Calculated properties

La2Ir5Ge3 (Ibam) by r2SCAN meta-GGA -> ε_2 at 0.5 eV excluding the intraband (Drude) term 75, ε_2 at 0.75 eV excluding the intraband (Drude) term 51, ε_2 at 1 eV excluding the intraband (Drude) term 39, ε_2 at 1.25 eV excluding the intraband (Drude) term 29, ε_2 at 1.5 eV excluding the intraband (Drude) term 24, ε_2 at 2 eV excluding the intraband (Drude) term 19
ordered PdIn0.5Ga0.5 (P6_3/mmc) by r2SCAN meta-GGA -> absorption cross section per particle volume (C_abs/V) for a small sphere immersed in water, 400 to 700 nm 16 μm²/μm³, absorption cross section per particle volume (C_abs/V) for a small sphere immersed in water, 700 to 1350 nm 5.2 μm²/μm³
SrAgGa3 (I-4m2) by r2SCAN meta-GGA -> plasma frequency 5.55 eV, r.m.s. Fermi speed 9.15 ×10⁵ m/s, ρλ 14.8 ×10⁻¹⁶ Ω m², lowest Drude plasma frequency 5.31 eV, largest principal value of ω_p 6.00 eV, ρ_0λ along the best axis 13.8 ×10⁻¹⁶ Ω m²
DyMn2 (Fd-3m) by r2SCAN meta-GGA -> average net Bader charge per Dy atom 1.25 e, average net Bader charge per Mn atom -0.62 e